Calculated properties

Task: estimate the r²SCAN+D4 result for the trigonal BeZn₂SSe₂(112̄0) surface (P3m1) (9.5 Å thick film).
Answer: IP 6.0 eV

Q: What does GGA-PBE give for monoclinic ordered Zn₀.₂Cd₀.₈Se (Cm)?
A: The direction-averaged hole mass m_h (harmonic mean) is 0.159 m_0.

Q: What does LDA give for GaSc5N6 (P-3m1)?
A: The theoretical E_gap (HOMO-LUMO) is 0.088 eV.

Q: What does GGA-PBE give for the hexagonal Co₂PBr(112̄0) surface (P6̄m2) (8.1 Å thick film)?
A: The density of electronic states g(E) within roughly 0.2 eV on either side of the Fermi level is 0.805 states/eV per atom.

Q: What does GGA-PBE give for the (10-10) surface of δ′-NbN (P63/mmc) (10.2 Å film)?
A: The density of electronic states g(E) within roughly 0.2 eV on either side of the Fermi level is 0.475 states/eV per atom.

Q: What does SCAN give for orthorhombic CoIrGa₆ (Pmn2₁)?
A: The theoretical energy band gap is 0.0 eV.

Q: What does GW (G0W0@PBE) give for B1 KBr?
A: The theoretical energy band gap is 7.1 eV.
Measurements on KBr (Fm-3m) find a band gap of 7.4 eV (rock salt, mostly low-temperature values).

Task: estimate the GGA-PBE result for the rhombohedral TaNbCN(112̄0) surface (R3m) (4.7 Å thick film).
Answer: vacuum work function 4.1 eV

Task: estimate the GGA-PBE result for the tetragonal HfTiNbN₃(110) surface (I4mm) (4.4 Å thick film).
Answer: vacuum work function 2.7 eV

Q: What does r²SCAN give for In substituting for Pb (next to 3 S and 3 Te) in Pb3SSeTe (P3m1) (1 in 12)?
A: The cell parameter a is 4.392 Å, the lattice constant c is 10.73 Å, the average distance from the dopant site to its 6 nearest neighbors is 2.986 Å and the volume change per atom is -0.991 %.

Q: What does SevenNet-l3i5 (machine-learned potential) give for orthorhombic Ta₃Ge₄Si₂ (C222)?
A: The VRH shear modulus G is 76.70 GPa, the Young's modulus E in the Hill approximation is 197.7 GPa, the ν_VRH is 0.289, the polycrystalline longitudinal sound velocity is 5.003 km/s, the shear sound speed (polycrystalline) is 2.727 km/s and the Θ_D (elastic) is 360.0 K.

Q: What does GGA-PBEsol give for hexagonal TaW₂C₃ (P6̄m2)?
A: The volume is 11 Å^3/atom.